Compound, Symmetry, Method, Bulk modulus [GPa]
NiSbSe, P213, r2SCAN, 95
Rb2SeS2, Cmc21, r2SCAN+rVV10, 20
SrAl2H2 (strontium aluminum hydride), P-3m1, r2SCAN, 45
CaZnF4 (calcium zinc fluoride), I41/a, r2SCAN, 78
Tb2(CN2)NBr, Cmmm, r2SCAN, 93
MgCd2S3, Imm2, r2SCAN+rVV10, 62
intermetallic BaPdBi, Pnma, r2SCAN, 48
cubic SrVO3, Pm-3m, r2SCAN, 198